Formula & Case & Method & Remark & ¹⁷O quadrupole coupling constant (C_Q) [MHz] & EFG tensor asymmetry \\
\hline
a-InGaZnO4 model prepared by cooling at 3 K/ps & O atom (bonded to 2 In, 1 Ga and 1 Zn at 1.90 to 2.23 Å), defect-free quenched configuration #3 & r2SCAN & such values missed their lab check; a learned potential made the glass & -2.85 & 0.78 \\